Computed values

When triclinic C₆H₂B₂Cl₂O₄ [P1̄] is calculated with r²SCAN (remark: doubtful), the average electron effective mass is 2.50 m0.
We ran PET-OMat-S (machine-learned potential) on monoclinic Au1 Ni3 Zn1 [C2/c] and found that its V/N is 12.7 Å^3/atom.